Calculated properties

Formula	Symmetry	System	Method	Heat of formation [eV atom⁻¹]	lab value
Hf2NS2	R-3m	-	r2SCAN	-1.7	-
Lu2O2ICl	P4mm	-	r2SCAN+rVV10	-3.2	-
GaRhCl6	R-3	no spin	r2SCAN	-0.9	-
GaIrPt2	P4/nmm	-	r2SCAN	-0.3	-
TaYRa2O6	Fm-3m	-	r2SCAN	-3.4	-
Cd6PdCs2	P-3m1	-	r2SCAN	-0.1	-
LiOCN	R3m	-	r2SCAN	-1.1	-
InAuO2	P6_3/mmc	-	r2SCAN	-1.2	-
ReTm6O12	R-3	-	r2SCAN	-3.6	-
ThCu2Si2	I4/mmm	-	r2SCAN+rVV10	-0.6	-
YPd	Pm-3m	-	r2SCAN	-0.9	YPd (phase not stated): formation enthalpy -190 kJ/mol, or -0.984 eV/atom (298 K, high temperature calorimetry)
PtRuAc2Ge2	Imm2	-	r2SCAN	-0.9	-